DFT results

1. cesium metatitanate [No. 63]: hybrid DFT (HSE06) net moment 0.00 μB/atom
2. Ge₂SbTe₄ [No. 12]: r2SCAN+rVV10 energy of formation -0.01 eV/atom
3. Ta₂Nb(112̄0) [No. 164]: the study of adsorption in HSE06 (starting from r2SCAN's structures) adsorption energy of O by HSE06 -2.661 eV
4. Tb₁₆PdP₁₅ [No. 229]: DFT (r2SCAN) energy of formation -1.80 eV/atom
5. BaZr(AsO₄)₂ [No. 12]: r2SCAN+rVV10 shear modulus 34 GPa, Young's modulus 83 GPa
6. Mg5NbRh6 [P-3m1]: DFT (r2SCAN) density 7.69 g/cm³, energy above competing phases 18 meV/atom, cohesive energy 4.54 eV/atom, states at Fermi level 0.43 per eV per atom
7. L12 CrPt3 [Pm-3m]: DFT (r2SCAN) density 17.85 g/cm³, cohesive energy 5.47 eV/atom, states at Fermi level 1.25 per eV per atom
8. Ti₂Ni₃Rh₃ [No. 47]: DFT (r2SCAN) shear modulus 114 GPa, Young's modulus 293 GPa
9. CuZn₂AlS₄ [No. 82]: DFT (r2SCAN) energy of formation -0.97 eV/atom
10. scheelite-type europium(II) molybdate: r2SCAN+U net moment 1.17 μB/atom
11. Bi₂Ge₂O₇ [No. 12]: r2SCAN, without spin-orbit coupling, over all directions mean electron mass 0.53 m_e
12. Y₅Si₄(221) [No. 92]: DFT (r2SCAN) surface energy 1.21 J/m2
13. Fe₈Ga(224̄3) [No. 148]: DFT (r2SCAN) surface energy 2.31 J/m2
14. FeCo₈ [No. 139], dilute-limit Mg incorporation: DFT (r2SCAN) heat of solution of Mg 0.37 eV, heat of solution of Mg at saturation 0.37 eV, change of volume by one atom of Mg 4.1 Å³
15. Ba6Al2O8(O2) [I4/m]: a fit to the RPA's screening (on r2SCAN's bands) inverse range of the screening 1.35 Å⁻¹
16. rock-salt TiN [Fm-3m], (100) surface: DFT (r2SCAN) (remark: on (100), O next to Ti, H to N and Ti) barrier to splitting adsorbed H2O in r2SCAN 0.39 eV, transition-state energy for splitting H2O in r2SCAN -0.17 eV
17. ordered Hg₀.₅Cd₀.₅O [No. 12], carriers: both: HSE06 with spin-orbit coupling where it matters, over all directions mean electron mass 0.37 m_e
18. Ti₃InB [No. 221]: r2SCAN+rVV10 shear modulus 103 GPa, Young's modulus 246 GPa
19. Hf₂NiAl₃(213̄0) [No. 194]: DFT (r2SCAN) work function 4.09 eV
20. Sc₅Sb₃ [No. 193]: DFT (r2SCAN) shear modulus 48 GPa, Young's modulus 119 GPa
21. Ca3Pt2Bi3 [Cmcm], (001) surface: DFT (r2SCAN) work function 4.34 eV
22. beta-erbium disilicate: hybrid DFT (HSE06) (remark: 4f levels left out) theoretical least direct gap 6.59 eV
23. Ag₁₃Ga₅ [No. 6]: r2SCAN+rVV10 density 9.77 g/cm³, energy above competing phases 1 meV/atom, cohesive energy 3.15 eV/atom, states at Fermi level 0.23 per eV per atom
24. CuGa₃As₂Te₂ [No. 115]: DFT (r2SCAN) shear modulus 36 GPa, Young's modulus 90 GPa
25. Dy6MoO12 [R-3]: hybrid DFT (HSE06) (remark: 4f levels left out) theoretical band gap 3.73 eV
26. Bi₁₆Sn₁₅RuO₅₆ [No. 2]: DFT (r2SCAN) energy of formation -1.59 eV/atom
27. Hg₈Zn₃ReTe₁₂ [No. 1]: r2SCAN+rVV10 volume 32.4 Å³/atom
28. Sr₂HfO₄ [No. 55]: hybrid DFT (HSE06) theoretical least direct gap 5.03 eV, theoretical band gap with spin-orbit coupling 5.02 eV, density 6.68 g/cm³, energy above competing phases 39 meV/atom
29. Ba₂ZnTeO₆ [No. 166]: r2SCAN+U, scaled to measurement energy of Mn²⁺'s emission from r2SCAN+U 1.72 eV
30. VSiO₃ [No. 15]: r2SCAN+U volume 10.5 Å³/atom
31. AgZn3InS5 [P1]: DFT (r2SCAN) density 4.48 g/cm³, energy above competing phases 15 meV/atom, cohesive energy 3.25 eV/atom
32. ZrMoAl [No. 63]: DFT (r2SCAN) theoretical band gap 0.00 eV